DFT results

DFT (r2SCAN) gives a substitutional nitrogen impurity (N_O) in amorphous InGaZnO$_{4}$ (at an O site originally bonded to Ga at 1.93 Å, Zn at 1.95 Å, Ga at 1.97 Å) (remark: a learned potential made the glass; not checked against measurements, and a related check on crystals missed; one site in one model) a V_O filling energy per ½N$_{2}$ (charge 0 vacant, -1 occupied, ε$_{F}$ at the CBM, negative if energy is released) of 0.75 eV and a V_O filling energy per ½N$_{2}$ (charge +2 vacant, -1 occupied, ε$_{F}$ at the CBM, negative if energy is released) of 2.22 eV.